ωB97M-V//r²SCAN+rVV10 gives the etch step (*O)3Si(OH) + HF(g) + HF(g) → (*O)3SiF + HF(g) + H2O(g) (HF replacing OH, with a second HF as the proton's relay) on hydroxylated (101) surface of α-cristobalite SiO2 with 4.9 single silanol groups nm⁻² (1.63 nm² surface cell) (remark: not checked against measurements) a total co-adsorption energy of the two molecules in the initial state, negative for binding of -1.20 eV.